Simulation summary

Compound, Space group, Functional, Result
Mn6ZrGe6, P6/mmm, r2SCAN, E_form -0.28 eV/atom
Th2PaO6, P-3m1, HSE06, volume 14.3 Å³/atom